DFT results

SrCaBe3O5 [P3] by r²SCAN+rVV10 → cell volume per atom 11.8 Å³ per atom
CsNi8Si8 [No. 83] by r2SCAN → formation enthalpy -0.23 eV atom⁻¹
La2MgTiO6 [No. 14] by r²SCAN+U → incompressibility 158 GPa
ScCuSb [No. 160] by r2SCAN → incompressibility 90 GPa
ThSiS4 [No. 14] by PBEsol → incompressibility 73 GPa
Sc2Zr3Si3 [No. 193] by r2SCAN → incompressibility 119 GPa
Ni3ZnN [Pm-3m] by r2SCAN → crystallographic density Dx 8.18 g cm⁻³, decomposition energy (negative if stable) -9 meV per atom, N(EF) 0.48 per eV per atom
ordered CdTe0.75Se0.25 [No. 121], elements: metals by r2SCAN → formation energy of the most stable exchange antisite pair 3.79 eV